Computed values

* second intermediate in the aqueous cleavage of the Si-N bond of Si(NH2)3-NHCH3 (a cluster model of SiCN) by F⁻, 3 further explicit waters, etchant at 1 mol/L, associative path; at this point: adduct: ωB97M-V/SMD//B3LYP-D4 Si–N(leaving group) Wiberg bond index 0.41, IAO atomic charge at the Si centre 1.75 e, IAO partial charge of the leaving nitrogen atom -0.64 e, Wiberg bond order of the new Si–F bond 0.47
* α-cristobalite SiO2(101) with 4.9 single silanols per nm², etch step (*CH2)(*O)2SiF + HF(g) → (*O)2SiF2 + *CH3 (HF breaking the Si-C back bond; CH2 in place of one of the site's O neighbours), 1.63 nm² cell: HSE06-D3(BJ)//r2SCAN+rVV10 (remark: not checked against measurements) pre-reaction adsorption energy, negative for a bound state -0.68 eV, reaction energy relative to the separated reactants -0.41 eV
* bond scission step c-[C(CCH)CHCHCHCH]* → c-[C(C)CHCHCHCH]* + CH* on Mo(110): rev-vdW-DF2 length of the breaking C-C bond at the TS 2.07 Å, magnitude of the imaginary vibrational wavenumber at the saddle point, slab kept rigid 405 1/cm, net adsorbate charge at the transition state from Bader analysis -2.21 e, ZPE difference between transition state and initial state -0.08 eV
* bare Pt(111), reaction Ru(tmm)(CO)3 → Ru(tmm)(CO)2* + CO* (Ru(tmm)(CO)3 = tricarbonyl(trimethylenemethane)ruthenium) at a full inhibitor layer of bis(dimethylamino)dimethylsilane (bound by SiMe2(NMe2)2 → SiC6H17N2* + ½ H2; 1.2 per nm²), less one molecule per cell,, 1.67 nm² cell, gas at 10 Pa: transition-state theory on r2SCAN+rVV10 (remark: not checked against measurements; with estimated vibrations) Arrhenius activation energy Ea with the adsorbed state as initial state, T = 250 °C 0.31 eV, log10(ν / s⁻¹) of the reaction out of the adsorbed state at 250 °C 13.1, base-10 logarithm of the unimolecular rate constant from the adsorbed state in s⁻¹ at 250 °C 10.1, log10 of the reverse rate constant in s⁻¹ at 250 °C 7.9, lg(rf / s⁻¹) per site, reverse reaction excluded, T = 250 °C 4.2
* La in place of Hf paired with a vacancy of O at the 180° domain wall on (100) in polar orthorhombic (Pca21) HfO2, with the tetragonal pattern kept and the polar layers in register, charge +1, defect at (0.5, 0, 0.5) and (0.25, -0.25, 0.75) of the non-polar parent's cell, 3-fold O site, one defect per 51 Å² of wall: HSE06 on r2SCAN+rVV10 geometries (remark: not checked against measurements; the defect's form is only metastable; uncorrected for its images' field, which can attract the wall; the defect changes its form as the wall passes) absolute energy difference between the two domains 0.427 eV
* Sc_Al at the 180° (10-10) domain wall in wurtzite AlN, zigzag IDB*, +4% biaxial strain perpendicular to c, q = 0, 94 Å² of wall per defect: r2SCAN on r2SCAN+rVV10 geometries (remark: not checked against measurements) defect–domain-wall binding energy (positive = attractive) 0.159 eV, absolute energy difference between the two domains 0.000 eV
* W(110) (clean surface), reaction MoCl5 → MoCl4* + Cl*, supercell area of 1.13 nm²: optB88-vdW//r2SCAN+rVV10 (remark: r2SCAN+rVV10 missed its lab check on barriers; a lower, reacted state exists) activation barrier from the adsorbed state 0.05 eV
* gaseous InCl3(py), name: trichloro(pyridine)indium: r2SCAN-D4//ωB97X-D3(BJ) (remark: not checked against measurements) vertical IP 9.78 eV, IP_ad 9.45 eV, vertical electron affinity (VEA) 0.91 eV, AEA 1.45 eV, vertical detachment energy of the anion 1.77 eV
* amorphous In-Ga-Zn oxide (In:Ga:Zn = 1:3:2), Ga atom (bonded to 4 O; 3.72 Å from the defect) at interstitial H (charge -1; as a hydroxyl; nearest metals Ga at 2.4 Å, Zn at 2.6 Å, In at 2.9 Å, Zn at 3.0 Å and Zn at 3.0 Å): r2SCAN (remark: such values missed their lab check; a learned potential made the glass; metals trap two of the electrons, and in HSE06 such forms are almost never as stable as charge +1; includes a lasting rearrangement of the glass) C_Q(⁷¹Ga) 27.4 MHz, quadrupolar asymmetry parameter ηQ 0.30
* hydroxyl-terminated α-Al₂O₃(0001), 15.3 bridging OH per nm², reaction O-H* + Ta(NMe2)5 → O-Ta(NMe2)4* + HNMe2 (first ligand exchange), surface supercell of 1.37 nm²: transition-state theory on ωB97M-V//r2SCAN+rVV10 (remark: r2SCAN+rVV10 missed its lab check on barriers) base-10 logarithm of the rate constant (s⁻¹) at 100 °C, with the adsorbed state as the initial state -2.9, base-10 logarithm of the rate constant (s⁻¹) at 200 °C, with the adsorbed state as the initial state 0.5, base-10 logarithm of the rate constant (s⁻¹) at 300 °C, with the adsorbed state as the initial state 2.7, base-10 logarithm of the rate constant (s⁻¹) at 400 °C, with the adsorbed state as the initial state 4.3
* electron-induced heterolysis TaCl₄(O₂CH) → TaCl₄⁺ + O₂CH⁻ in the gas phase: r2SCAN-D4//ωB97X-D3(BJ) (remark: not checked against measurements) thermochemical threshold at 0 K 7.90 eV
* AlN (wurtzite), Sc content 33.3% of cation sites, (0001) film, biaxial strain ε = -3%, one quasi-random cation arrangement in an Al₃₂Sc₁₆N₄₈ cell: r2SCAN+rVV10 volumetric mass density 3.483 g/cm^3, effective polar phonon frequency perpendicular to c 638 1/cm, effective frequency of polar phonons polarised along c 557 1/cm
* monoclinic HfO₂, pair made of aluminum substituting for hafnium and fluorine substituting for oxygen, charge state 0, at the O site coordinated by 3 Hf at 2.04–2.14 Å: r2SCAN (remark: such values missed their lab check, which had only other elements; the frozen core may make Hf's shifts 10 to 20% too large) initial-state chemical shift of the hafnium 4f binding energy for one atom 3.0 Å from the centre of the defect, referenced to the perfect lattice 0.00 eV, initial-state chemical shift of the hafnium 4f binding energy for one atom 3.2 Å from the centre of the defect, referenced to the perfect lattice 0.29 eV
* two-atom system of uncharged Pd and Ir in free space, lowest state found, referenced to the free atoms: scalar-relativistic CCSD(T) (remark: not checked against measurements; lacks spin-orbit coupling, which matters here) two-body interaction energy at 1.1 Å separation 156.9 eV, two-body interaction energy at 1.2 Å separation 97.94 eV, two-body interaction energy at 1.3 Å separation 61.41 eV, two-body interaction energy at 1.4 Å separation 37.81 eV, two-body interaction energy at 1.5 Å separation 22.84 eV, two-body interaction energy at 1.6 Å separation 13.41 eV
* clean TiN (100) facet, reaction RuCp2 → C10H9Ru* + H* (by C-H scission, with the H going to the surface's N; RuCp2 = bis(cyclopentadienyl)ruthenium) at a full inhibitor layer of butanal (bound by butanal → C4H7O* + ½ H2; 5.6 per nm²), in-plane cell area 1.78 nm², pressure of the gas 10 Pa: transition-state theory on r2SCAN+rVV10 (remark: not checked against measurements; a spectator ligand has slipped on or left its metal; an unconfirmed saddle; the inhibitors move aside, over an unknown barrier; with estimated vibrations) Arrhenius activation energy Ea with the adsorbed state as initial state, T = 250 °C 3.55 eV, log10(ν / s⁻¹) of the reaction out of the adsorbed state at 250 °C 12.8, base-10 logarithm of the unimolecular rate constant from the adsorbed state in s⁻¹ at 250 °C -21.5, log10 of the reverse rate constant in s⁻¹ at 250 °C 11.7, lg(rf / s⁻¹) per site, reverse reaction excluded, T = 250 °C -28.6
* [Pd(SO₄)(H₂O)₃] in water, square planar, singlet, ligand bound by 1 sulfuryl O; ligand, in any protonation state: sulfate: ωB97M-V/SMD//B3LYP-D4 with 12 explicit outer waters intrinsic atomic orbital charge summed over the explicit outer waters 0.21 e